Compound  Theory  Energy relative to the P3121 phase [meV atom⁻¹]
anatase-type ZrO2  DFT (PBEsol)  -328.3